Al₃GaP₂Bi₂ in C2, monoclinic; PET-MAD-S 1.6 (machine-learned potential); bulk modulus K 59 GPa
ScInN₂ in P4/nmm, tetragonal; SOGGA11; bulk modulus K 197 GPa
RhPTe in P213; PBEsol; bulk modulus K 152 GPa
Ba₄Mg₂PtAuSn₄ in Imm2, orthorhombic; PBEsol; bulk modulus K 36 GPa
In2GaAlSb4 in Pm; PET-OMat-S (machine-learned potential); bulk modulus K 41 GPa
Rh₃Zn₂Sb in P3̄m1, trigonal; PBEsol; bulk modulus K 193 GPa
NiCuIn₄ in P4/mmm, tetragonal; PBEsol; bulk modulus K 84 GPa
Co₂AgGa₂ in P3̄m1, trigonal; PET-OMat-S (machine-learned potential); bulk modulus K 114 GPa
Mn₆N in P3̄1m, trigonal; PBEsol; bulk modulus K 313 GPa
Pt4SiGe3 in Cm; PBEsol; bulk modulus K 145 GPa
TaV₂MoP₄ in Pmm2, orthorhombic; PET-OMat-S (machine-learned potential); bulk modulus K 181 GPa
LiIrTe₂ in R3̄m, rhombohedral; BEEF-vdW; bulk modulus K 45 GPa
MgScZnGa in Pmmm; HSE06; bulk modulus K 69 GPa
Ti2ZnGa5 in Cmmm; PET-MAD-S 1.6 (machine-learned potential); bulk modulus K 96 GPa
TiPd7 in Fm-3m; GFN1-xTB (tight binding); bulk modulus K 147 GPa
LuScIn4S8 in C2/m; PET-MAD-S 1.6 (machine-learned potential); bulk modulus K 59 GPa
PbMg₄Te₂Se₃ in Cm, monoclinic; PET-MAD-S 1.6 (machine-learned potential); bulk modulus K 34 GPa
Cd2Zn2S3Se in R3m; PBEsol; bulk modulus K 65 GPa
CuAuIn4 in P4/mmm; PBEsol; bulk modulus K 72 GPa
NiO₂F in C222₁, orthorhombic; PET-OMat-S (machine-learned potential); bulk modulus K 66 GPa
LaBr2Cl in Cmcm; HISS; bulk modulus K 11 GPa
half-Heusler NbIrGe; PBEsol; bulk modulus K 208 GPa
Ca₄SeS₂Te in Pmmm, orthorhombic; PBEsol; bulk modulus K 52 GPa
Zr₃In in Pmmm, orthorhombic; PET-OMat-S (machine-learned potential); bulk modulus K 88 GPa
MgRhNiIn in F4̄3m, cubic; PBEsol; bulk modulus K 138 GPa
VCu₅ in Cmmm, orthorhombic; MACE-MPA-0 (machine-learned potential) (remark: not the ground state); bulk modulus K 128 GPa
FeCuS in P4/nmm, tetragonal; r2SCAN; bulk modulus K 67 GPa
CdTlPSe in R3m; GAM; bulk modulus K 38 GPa
Al5N2P3 in R3m; PET-MAD-S 1.6 (machine-learned potential); bulk modulus K 105 GPa
K₂CdZnP₂ in P6̄m2, hexagonal; PET-OMat-S (machine-learned potential); bulk modulus K 32 GPa
Cs₂Zn₂AsP in C2/m, monoclinic; MACE-MPA-0 (machine-learned potential); bulk modulus K 31 GPa
Rb₂Li₃I₅ in C2/m, monoclinic; r2SCAN; bulk modulus K 13 GPa